Calculated properties

## monoclinic IrAsTe (P2_1/c), (001)-oriented surface, 15.5 Å slab
hybrid DFT (HSE06) results
calculated band gap: 0.77 eV